Q: What does DFT-PBEsol give for In4TeS3 (space group P21) (remark: doubtful: it relaxed to a cell whose proportions differ from the given one's by over 8%)?
A: The energy of formation is -0.45 eV/atom.

Task: estimate the DFT-PBEsol result for Ni2Pd2PtFe3 (space group Amm2) (-1% biaxial strain in the (010) plane).
Answer: longest distance from Fe to its first shell of neighbours 2.701 Å

Q: What does DFT (LDA) give for CuAu-ordered GaP0.5As0.5 (space group P-4m2) (+2% biaxial strain in the (001) plane)?
A: The energy relative to the unstrained cell is 6.705 meV/atom and the mean in-plane stress, positive in tension is 2.485 GPa.

Task: estimate the DFT-r2SCAN result for Cu3PSSe3 (space group Cm) (remark: without LO-TO splitting).
Answer: top optical phonon 408 cm-1